At the r2SCAN meta-GGA level, RuWNiCuAl4 in Fmm2, no. 42 shows a density of 7.978 g/cm³, a mean distance to the nearest neighbour of 2.510 Å, a lattice constant a of 6.383 Å, a lattice constant b of 11.55 Å, a lattice constant c of 11.63 Å and a mean distance from Ru to its 14 nearest neighbours of 2.782 Å.
According to r2SCAN+D3(BJ), La6SbAs2Br6 in P-31m, no. 162 has a density of 5.288 g/cm³, a mean distance to the nearest neighbour of 3.045 Å, a lattice constant a of 7.570 Å, a lattice constant c of 10.03 Å, a mean distance from Sb to its 6 nearest neighbours of 3.135 Å and a mean distance from As to its 6 nearest neighbours of 3.022 Å.
According to DFT (PBEsol), Sc8Co6GaGe in I4/mmm has a density of 5.739 g/cm³, a mean distance to the nearest neighbour of 2.683 Å, a lattice constant a of 4.413 Å, a lattice constant c of 25.42 Å, a mean distance from Ga to its 14 nearest neighbours of 2.983 Å and a mean distance from Ge to its 14 nearest neighbours of 2.984 Å.
At the r2SCAN meta-GGA level, FeCoN2 in P-4m2, no. 115 shows a density of 6.345 g/cm³, a mean distance to the nearest neighbour of 1.816 Å, a mean distance from Co to its 4 nearest neighbours of 1.841 Å and a mean distance from Fe to its 4 nearest neighbours of 1.808 Å.
According to r2SCAN meta-GGA, HfZrTiNi4AsP3 in Pm, no. 6 has a density of 7.599 g/cm³, a mean distance to the nearest neighbour of 2.378 Å, a lattice constant a of 6.132 Å, a lattice constant b of 3.651 Å, a lattice constant c of 7.029 Å and a β of the conventional cell of 90.37 °.
According to DFT (PBEsol), MnFe3B4 in Pc, no. 7 has a density of 7.002 g/cm³, a mean distance to the nearest neighbour of 1.955 Å, a lattice constant a of 4.112 Å, a lattice constant b of 4.112 Å, a lattice constant c of 7.730 Å and a β of the conventional cell of 105.4 °.
According to r2SCAN meta-GGA, FePt2Mn in Cmmm, no. 65 has a density of 14.31 g/cm³, a mean distance to the nearest neighbour of 2.697 Å and a mean distance from Mn to its 12 nearest neighbours of 2.745 Å.
At the DFT (PBEsol) level, V4FeCo3Pt2Ni6 in C2 shows a density of 10.54 g/cm³, a mean distance to the nearest neighbour of 2.490 Å, a lattice constant a of 5.035 Å, a lattice constant b of 14.65 Å, a lattice constant c of 5.035 Å and a β of the conventional cell of 90.03 °.